Simulation summary

formula & system & functional & remark & result \\
\hline
amorphous Al$_{2}$O$_{3}$ with 7.2×10¹⁴ OH/cm² & Mo(CO)6 adsorbed on a full inhibitor layer of bis(dimethylamino)dimethylsilane (bound by SiMe2(NMe2)2 + H* → SiC4H12N* + C2H7N; 1.8 per nm²), less one molecule per cell,, 1.11 nm² cell & transition-state theory on r²SCAN+rVV10 & not checked against measurements; one patch of a glass that a learned potential made; the slab has a lower form; with estimated vibrations & activation energy for molecular desorption from the Arrhenius equation at 250 °C 0.68 eV; log10 of the pre-exponential factor for molecular desorption in s⁻¹ at 250 °C 16.4; log10 of the rate coefficient for molecular desorption in s⁻¹ at 150 °C 8.4; log10 of the rate coefficient for molecular desorption in s⁻¹ at 250 °C 9.9; log10 of the rate coefficient for molecular desorption in s⁻¹ at 350 °C 10.9 \\
amorphous SiO$_{2}$ with 4.1×10¹⁴ OH/cm² & SiH2I2 adsorbed, 1.45 nm² cell & transition-state theory on r²SCAN+rVV10 & not checked against measurements; one patch of a glass that a learned potential made; the slab has a lower form & activation energy for molecular desorption from the Arrhenius equation at 250 °C 0.58 eV; log10 of the pre-exponential factor for molecular desorption in s⁻¹ at 250 °C 16.7; log10 of the rate coefficient for molecular desorption in s⁻¹ at 150 °C 9.7; log10 of the rate coefficient for molecular desorption in s⁻¹ at 250 °C 11.1; log10 of the rate coefficient for molecular desorption in s⁻¹ at 350 °C 12.0; log10 of the rate coefficient for molecular desorption in s⁻¹ at 450 °C 12.6 \\
amorphous Si$_{3}$N$_{4}$, surface groups: 4.3 NH$_{2}$/nm² + 4.3 NH/nm² & tetrakis(dimethylamido)molybdenum adsorbed, 1.16 nm² cell & transition-state theory on HSE06-D3(BJ)//r²SCAN+rVV10 & not checked against measurements; one patch of a glass that a learned potential made; the reference surface relaxed to a lower form; the slab has a lower form & activation energy for molecular desorption from the Arrhenius equation at 250 °C 0.88 eV; log10 of the rate coefficient for molecular desorption in s⁻¹ at 150 °C 8.0; log10 of the rate coefficient for molecular desorption in s⁻¹ at 250 °C 10.1; log10 of the rate coefficient for molecular desorption in s⁻¹ at 350 °C 11.4; log10 of the rate coefficient for molecular desorption in s⁻¹ at 450 °C 12.4 \\
bare Ru(0001) slab & WF6 adsorbed, 1.01 nm² cell & transition-state theory on rev-vdW-DF2//r²SCAN+rVV10 & this method missed its lab check on desorption & activation energy for molecular desorption from the Arrhenius equation at 250 °C 0.53 eV; log10 of the rate coefficient for molecular desorption in s⁻¹ at 150 °C 10.6; log10 of the rate coefficient for molecular desorption in s⁻¹ at 250 °C 11.8; log10 of the rate coefficient for molecular desorption in s⁻¹ at 350 °C 12.6 \\
bare W(110) slab & MoCl5 adsorbed on a full inhibitor layer of N,N-dimethylaniline (bound by PhNMe2 → C8H10N* + ½ H2; 2.0 per nm²), less one molecule per cell,, 1.48 nm² cell & transition-state theory on optB88-vdW//r²SCAN+rVV10 & not checked against measurements; with estimated vibrations & activation energy for molecular desorption from the Arrhenius equation at 400 °C 6.19 eV; log10 of the rate coefficient for molecular desorption in s⁻¹ at 250 °C -41.0; log10 of the rate coefficient for molecular desorption in s⁻¹ at 400 °C -27.7; log10 of the rate coefficient for molecular desorption in s⁻¹ at 550 °C -19.3 \\
amorphous HfO$_{2}$ with 6.7×10¹⁴ OH/cm² & tetrakis(ethylmethylamido)hafnium adsorbed on a full inhibitor layer of bis(dimethylamino)dimethylsilane (bound by SiMe2(NMe2)2 + H* → SiC4H12N* + C2H7N; 1.7 per nm²), 1.19 nm² cell & transition-state theory on r²SCAN+rVV10 & not checked against measurements; one patch of a glass that a learned potential made; with estimated vibrations & activation energy for molecular desorption from the Arrhenius equation at 250 °C 0.91 eV; log10 of the pre-exponential factor for molecular desorption in s⁻¹ at 250 °C 20.4; log10 of the rate coefficient for molecular desorption in s⁻¹ at 150 °C 9.6; log10 of the rate coefficient for molecular desorption in s⁻¹ at 250 °C 11.7; log10 of the rate coefficient for molecular desorption in s⁻¹ at 350 °C 13.0 \\
clean C54-TiSi$_{2}$(001) & tricarbonyl(trimethylenemethane)ruthenium adsorbed on a full inhibitor layer of acetylacetone (enol) (bound by Hacac → C5H7O2* + H*; 2.6 per nm²), less one molecule per cell,, 1.57 nm² cell & transition-state theory on r²SCAN+rVV10 & not checked against measurements; the slab has a lower form; with estimated vibrations & activation energy for molecular desorption from the Arrhenius equation at 250 °C 1.59 eV; log10 of the pre-exponential factor for molecular desorption in s⁻¹ at 250 °C 19.2; log10 of the rate coefficient for molecular desorption in s⁻¹ at 150 °C 0.2; log10 of the rate coefficient for molecular desorption in s⁻¹ at 250 °C 3.9; log10 of the rate coefficient for molecular desorption in s⁻¹ at 350 °C 6.3 \\
bare Mo(110) & isopropoxodimethylaluminium adsorbed, 1.12 nm² cell & transition-state theory on optB88-vdW//r²SCAN+rVV10 & not checked against measurements & activation energy for molecular desorption from the Arrhenius equation at 250 °C 2.47 eV; log10 of the rate coefficient for molecular desorption in s⁻¹ at 150 °C -9.2; log10 of the rate coefficient for molecular desorption in s⁻¹ at 250 °C -3.6; log10 of the rate coefficient for molecular desorption in s⁻¹ at 350 °C 0.2; log10 of the rate coefficient for molecular desorption in s⁻¹ at 450 °C 2.9 \\